First-principles data

BiSbSe3, 2D sheet by PBEsol+D3 (remark: doubtful) → E_vac − E_VBM 5.76 eV
orthorhombic C2CdSe2Ti2Zn in Pmm2, superlattice with a 2 + 2 repeat by PBE → ΔEf -0.14 eV/atom
hexagonal Br6CdCs2Mg in P-6m2, superlattice with a 2 + 2 repeat by PET-MAD-S 1.6+D3(BJ) (machine-learned potential) → V/N 32.9 Å³/atom
SrCd2As2 in P-3m1 by PBE → V/N 26.5 Å³/atom
trigonal Cd3HgSe2Te2 in P3m1 by Stillinger-Weber (force field) → compression modulus 47 GPa
monoclinic SSe2TeTi2 in Pm by r²SCAN+D3(BJ) → mean nearest-neighbour (NN) distance of titanium for a coordination number of 6 2.590 Å
monoclinic MgN2SrZn in P2/c, superlattice with a 2 + 2 repeat by PET-OMat-S (machine-learned potential) → V/N 14.3 Å³/atom
trigonal MoSSeTe2W in P3m1, superlattice with a 1 + 1 repeat by PBE+D3(BJ) → harmonic mean of the directional hole effective masses 0.998 m_e
trigonal CdS2Zn in P3m1 by HSE06 → calculated Eg 2.28 eV
GeSb2Se4, 2D sheet, two monolayers stacked with a 180° twist, selenium above deeper-lying selenium by rev-vdW-DF2 → cell length a 3.998 Å, average nearest-neighbor distance 2.787 Å, vertical height h between the lowest and highest atoms 23.75 Å, distance between the centres of the two layers 13.26 Å
S2Sn, 2D sheet, parallel bilayer, S-on-Sn stacking by LDA → E_vac − E_VBM 6.86 eV
BiSbTe3, sheet, two layers, parallel, Te over Te by PBE+D3(BJ) (remark: doubtful) → E_vac − E_VBM 4.87 eV
tetragonal GeO8Si2Sn in P-4m2, superlattice with a 2 + 2 repeat by SevenNet-l3i5 (machine-learned potential) → V/N 20.9 Å³/atom
trigonal C6GeHfSi4 in P3m1, superlattice with a 1 + 1 repeat by HSE06 → calculated Eg 1.44 eV
NbSe2, sheet by PBE → N(E) within ~0.2 eV of EF 0.887 states/eV per atom
trigonal AsIn3NP in P3m1 by r2SCAN (remark: doubtful: it includes the strain energy of another functional's geometry) → ΔEf -0.10 eV/atom
FeCoPtNi in R3m by PBE → V/N 12.7 Å³/atom
SeTeW, 2D sheet, parallel bilayer, Se-on-W stacking by optB86b-vdW (remark: doubtful) → E_vac − E_VBM 4.28 eV
InGaSe2, sheet, two layers, turned 180°, Se over Se by LDA (remark: doubtful) → E_vac − E_VBM 6.06 eV
tetragonal Co2FeMnNi2Pt2 in P4mm, superlattice with a 1 + 1 repeat by PET-OMat-S (machine-learned potential) → compression modulus 177 GPa
Ru2Pt2GeSi3 in Pm by PBE → V/N 14.8 Å³/atom
PtNiGeSi in Pm by r2SCAN → N(E) within ~0.4 eV of EF 0.256 states/eV per atom
CdZnSSe in R3m by Stillinger-Weber (force field) → V/N 23.6 Å³/atom
CdI2, sheet, two layers, parallel, I over Cd by PBE+D3(BJ) → calculated Eg (direct) 2.404 eV